DFT results

Formula  Symmetry  Case  Functional  Remark  Result  experiment
Cs2Na3Br5  C2/m  -  SCAN  doubtful  hole effective mass (harmonic mean over directions) 1.572 mₑ  -
gold (Au)  -  -  HSE  -  calculated band gap Eg 0.00 eV  band gap = 0 eV (a metal, no gap)
NaScS2  R-3m  uniaxially strained by +3% along [11-20]  optPBE-vdW  -  average volume per atom 20.7 Å³ per atom  -
KGdO2  R-3m  -  GGA-PBEsol  -  net spin moment 1.75 μB/atom  -
KAg3ZrSe2S2  Cmm2  +2% biaxial strain in the (001) plane  r2SCAN0  -  calculated smallest direct gap 3.831 eV  -
Mg2AsBiO6  R3  -  MS0  -  hole effective mass (harmonic mean over directions) 2.275 mₑ  -
aluminium oxide (Al2O3)  Pna21  -  r²SCAN  -  median ħω of optical transitions 14.00 eV  -
C10H6Br6N2O2  P-1  -  DFT-LDA  doubtful  hole effective mass (harmonic mean over directions) 2.341 mₑ  -
Ti2InAl  P4/mmm  -0.8% (100) biaxial strain  r²SCAN  -  average volume per atom 17.3 Å³ per atom  -
Zr4Ni  I4/mmm  -  SevenNet-0 (machine-learned potential)  -  G_Hill 5.74 GPa; VRH Young's modulus 16.90 GPa; Poisson's ratio (Voigt–Reuss–Hill average) 0.473; polycrystalline longitudinal elastic wave velocity vl 4.036 km s⁻¹; transverse wave speed cT in a polycrystalline solid 0.918 km s⁻¹; Debye temperature ΘD from the average sound velocity 113.8 K  -
MgRh2S4  Fd-3m  -  GGA-PBEsol  -  Poisson's ratio (Voigt–Reuss–Hill average) 0.358; polycrystalline longitudinal elastic wave velocity vl 5.734 km s⁻¹; transverse wave speed cT in a polycrystalline solid 2.695 km s⁻¹; Debye temperature ΘD from the average sound velocity 343.9 K; hole effective mass (harmonic mean over directions) 1.349 mₑ  -
Ta2NbVO10  Cm  -  SCAN  doubtful: it includes the strain energy of another functional's geometry  formation energy from the elements -2.80 eV/atom  -
Li2MnBr5  Cm  -  r2SCANh  -  net spin moment 0.00 μB/atom  -
LiLuPtGe  F-43m  -  HSE  -  calculated smallest direct gap 0.977 eV; hole effective mass (harmonic mean over directions) 0.189 mₑ  -
Cu4SnPbS4Se2  Cm  on the lattice of Cu4PbGeS4Se2  GGA-PBEsol  -  calculated band gap Eg 0.00 eV  -
FeCo2PtN  P4/mmm  12 GPa  GGA-PBEsol  -  relative volume change -4.098 %  -
BaTl2Se2O8  R-3m  +3.6% shear deformation between [0001] and [11-20]  GGA-PBEsol  doubtful  hole effective mass (harmonic mean over directions) 2.109 mₑ  -
Fe6InGaB  P-6  ferromagnetic order  HSE  -  net spin moment 1.82 μB/atom  -
MgHg2ZnTe4  P-4m2  uniaxially strained by +0.5% along [001]  DD-RSH-CAM  -  calculated band gap Eg 1.30 eV  -
Zr4AuC2As  P-6m2  on the lattice of Ti4AuC2As  r²SCAN  -  average nearest-neighbor distance 2.313 Å; avg. NN distance at the Zr site (3 neighbors) 2.198 Å  -
GaBP2  R3m  -  PET-OMat-S (machine-learned potential)  -  formation energy from the elements -0.17 eV/atom  -
Y4Au2ZnGa  R-3m  -  r2SCAN+rVV10  -  formation energy from the elements -0.72 eV/atom  -
Mo3Sn2S3Se7  P3m1  -  r2SCAN+rVV10  -  average volume per atom 22.0 Å³ per atom  -
Pb3HfTiMnO9  P3m1  -  GGA-PBEsol  -  CBM effective mass 0.75 mₑ  -
CoNi5  C2/m  -  MS2  -  net spin moment 0.89 μB/atom  -
Mn2O3  Ia-3  -  LAK  doubtful: it includes the strain energy of another functional's geometry  formation energy from the elements -2.18 eV/atom  formation enthalpy = -1.99 eV/atom (cubic, 298 K)
Mn2Co4AlGe  P4/mmm  uniaxially strained by +1.5% along [001]  DFT-LDA  -  net spin moment 1.13 μB/atom  -
W3CrO12  Cm  5 GPa  rev-vdW-DF2  doubtful  hole effective mass (harmonic mean over directions) 1.595 mₑ  -
Ti2VAu  P42/mmc  -  PET-OMat-S (machine-learned potential)  without LO-TO splitting  highest Γ-point phonon frequency 318 cm^-1  -
Hf3Ga2  P4/mbm  -  GGA-PBEsol  -  D(E) averaged from about 0.2 eV below to about 0.2 eV above EF 1.030 states/eV per atom  -
CsK2MnSe4  I-42m  -  optB86b-vdW+U+SOC  -  maximum spin magnetic moment on a single atom 3.401 Bohr magnetons; magnitude of the largest atomic orbital magnetic moment 0.027 Bohr magnetons  -
Ga2AlPAs2  Imm2  -2% (010) biaxial strain  GW (G0W0 from PBEsol)  -  calculated band gap Eg 1.57 eV  -